Au₂CrPd₅ in I4/mmm; DFT (r2SCAN); permittivity at 633 nm (ε1): -9.2; permittivity at 633 nm (ε2): 15
HfIr3Zn2 in Cmmm; DFT (r2SCAN); permittivity at 633 nm (ε1): 5.9; permittivity at 633 nm (ε2): 17
GeLa₂Pt₄Zn₃ in P4̄m2; DFT (r2SCAN); permittivity at 633 nm (ε1): -3.1; permittivity at 633 nm (ε2): 16
Sn8Bi in I4/mmm; DFT (r2SCAN); permittivity at 633 nm (ε1): -41; permittivity at 633 nm (ε2): 22
BaCaPd₂ in R3̄m; DFT (r2SCAN); permittivity at 633 nm (ε1): -2.1; permittivity at 633 nm (ε2): 10
Pt2Au in P-3m1; DFT (r2SCAN); permittivity at 633 nm (ε1): -17; permittivity at 633 nm (ε2): 19
BaRu4Sn6 in I-42m; DFT (r2SCAN); permittivity at 633 nm (ε1): 15; permittivity at 633 nm (ε2): 16
Ca₃Ge₂In₃Pt in P6̄2m; DFT (r2SCAN); permittivity at 633 nm (ε1): 9.2; permittivity at 633 nm (ε2): 22
AlLa₂Mg₃ in R3̄m; DFT (r2SCAN); permittivity at 633 nm (ε1): -10; permittivity at 633 nm (ε2): 20
Ga₄Ir₃Sr in P4/mmm; DFT (r2SCAN); permittivity at 633 nm (ε1): -3.2; permittivity at 633 nm (ε2): 19
AuMgO₂ in Cmmm; DFT (r2SCAN); permittivity at 633 nm (ε1): 7.1; permittivity at 633 nm (ε2): 0.60
Al₃Zn in R3̄m; DFT (r2SCAN); permittivity at 633 nm (ε1): -45; permittivity at 633 nm (ε2): 34